[a mean-field microkinetic model on optB88-vdW//rev-vdW-DF2 (worse than guessing on published processes)] thermal atomic layer deposition of Mo on Mo(110) from MoO₂Br₂ and Al(CH₃)₃, with MoO₂Br₂ dosed first, doses: 10 Pa for 2 s then 100 Pa for 10 s, with 5 s purges (remark: this model missed its lab check; saturation is unsure, as dense layers rebuild the surface; no growth of Mo, with solid C favoured; that may be false, as this functional puts deposition too far uphill; not yet steady): net Mo atom uptake per ALD cycle at 400 °C = 0.0089 atoms/nm²